Computed values

With HSE06, we obtain for a near-interfacial O_i defect in the SiO2-on-4H-SiC(11-20) structure (0.0 Å from interface 1 in a-SiO2, bonded to 3 Si for q = +2 and to 2 Si for q = -2) (remark: one site in one model; a metastable level; includes a wider rearrangement of the stack; the defect moves or rebonds away from this site; its depth differs with its charge; this method missed its lab check) a vertical (+2 → +1) level relative to the valence band maximum of 4H-SiC of 2.12 eV, a Franck-Condon relaxation energy in charge state +1 after the vertical transition from +2 of 0.76 eV, a vertical (+1 → +2) level relative to the valence band maximum of 4H-SiC of 0.49 eV, a Franck-Condon relaxation energy in charge state +2 after the vertical transition from +1 of 0.86 eV and a configuration-coordinate difference ΔQ between the +2 and +1 charge states of 1.4 amu^½ Å.